Simulation summary

Al4FeLa [Pmma, no. 51], substitutional zinc impurity at the aluminum site (Zn_{Al}) (next to 6 Al, 2 Fe and 4 La), substituted fraction x = 1/16; HSE06; electronic DOS in a window of about ±0.4 eV centered on the Fermi energy 0.414 states/eV per atom
titanite-type AlCaSiO4F; SevenNet-l3i5 (machine-learned potential); B0 116 GPa
AlPtTiLi [P4/nmm, no. 129]; PET-OMAD-S (machine-learned potential); V/N 14.8 Å^3/atom
AlAu2Pd3(0 1 0) slab [Cmmm, no. 65], 6.2 Å slab; HSE06; electronic DOS in a window of about ±0.2 eV centered on the Fermi energy 0.229 states/eV per atom
TaTi [Cmmm, no. 65]; PBEsol; V/N 17.1 Å^3/atom
In2CuPt9 [P4/mmm, no. 123]; r2SCAN; lattice parameter a 3.970 Å; c-axis lattice parameter 11.91 Å
Zr2Sb [I4/mmm, no. 139]; GAM; electronic DOS in a window of about ±0.4 eV centered on the Fermi energy 0.720 states/eV per atom
CoPd2Ge5Sb3 [P1]; PBEsol (remark: doubtful: the cell and its end members may not have kept one structure); energy of mixing ΔE_mix (reference states: CoPd2Sb8 and CoPd2Ge8, both in space group P-1) 38.30 meV/atom
Y2MnSeS3 [R-3m]; PET-OMat-S (machine-learned potential); V/N 25.1 Å^3/atom
Fe2MnF8 [I-42m, no. 121]; PBEsol (remark: not the ground state); V/N 11.1 Å^3/atom
PtU(0 0 1) slab [Cmcm, no. 63], 9.9 Å slab; PBEsol+SOC; WF 3.87 eV
PdFeLa2O6 [R-3, no. 148], neutral antisite iron on the lanthanum sublattice (Fe_{La}), 30-site supercell; r2SCAN (remark: not the ground state); mean outward NN displacement Δr around the defect -0.090 Å; largest host-atom relaxation distance 0.496 Å
Ca2NbN3 [Cmc21], neutral Ca vacancy, 36-atom cell; HSE06; calculated largest energy gap near the Fermi level 2.479 eV; calculated energy gap between occupied and unoccupied states 0.217 eV; total spin magnetic moment of the cell 2 μ_B; largest atomic spin magnetic moment 0.593 μ_B
Y3Sc2Al3O12 [Ia-3d], neutral Y-on-Sc antisite, 80-atom cell; HSE06; mean outward NN displacement Δr around the defect 0.109 Å; largest host-atom relaxation distance 0.114 Å
Ga2BaSe2Te2 [Cccm, no. 66], neutral tellurium vacancy defect (Vac_{Te}), 42-atom host supercell, chemical potentials taken from the elemental phases; HSE06 (remark: doubtful: it includes the strain energy of another functional's geometry); defect formation energy 2.43 eV
Li4Cl3Br [Pm-3m, no. 221], substitutional lead impurity at the lithium site (Pb_{Li}) (next to 6 Cl), substituted fraction x = 1/32; r2SCAN; lattice parameter a 5.262 Å; ⟨d⟩ from the doped site to its 6 NNs 2.957 Å; relative variation of the volume per atom 4.314 %